With r2SCAN+rVV10, we obtain for CdHgSTe [P3m1, no. 156] (+2% biaxial strain parallel to (0001), zero out-of-plane strain) a total energy per atom referenced to zero strain of 7.103 meV per atom and an average in-plane stress (tensile positive) of 1.937 GPa.
Calculations on MgZn5Se6 [R3] with DFT (PBEsol) yield a me* of 0.11 m_e.
Calculations on Ta3SbO10 [Pm, no. 6] (uniaxial [100] strain of +1.6%) with HSE06@PBE yield a calculated minimum vertical band gap of 3.929 eV.
Calculations on zinc-blende CdSe (+1% equibiaxial strain in (001)) with MACE-MPA-0 (machine-learned potential) (remark: without LO-TO splitting) yield a highest Γ-point phonon frequency of 146 cm⁻¹. In experiments on unstrained CdSe (zincblende, F-43m), the zone-centre TO phonon is 169 cm⁻¹ (300 K).
Calculations on NaLiSn4O6 [P-3m1] with MACE-MPA-0 (machine-learned potential) yield a softest optical mode frequency at q = 0 (negative if unstable) of -60.10 cm⁻¹.
With DFT (PBEsol), we obtain for TaNbP2 [Pmm2, no. 25] (uniaxial [100] strain of +1%) a V/N of 15.6 A^3/atom.
With WC, we obtain for AlNbO4 [P-4m2, no. 115] (remark: doubtful) a direction-averaged hole mass mh (harmonic mean) of 1.069 m_e.
With PBE+D3(BJ), we obtain for Sn3S2Se4 [C2/m, no. 12] (+1.5% biaxial strain parallel to (100), zero out-of-plane strain) a calculated minimum vertical band gap of 0.676 eV.